Simulation summary

## YSi3 [I4/mmm], W substituting for Y (17-fold site), 1 in 8
optB86b-vdW results
N(E) within ~0.4 eV of E_F: 0.397 states/eV per atom

## Zr4RuPt3Ge4 [Pm]
DFT-r2SCAN results
N(E) within ~0.4 eV of E_F: 0.509 states/eV per atom
energy relative to the composition-weighted average of ZrRuGe and ZrPtGe in their Pnma forms: 7.456 meV/atom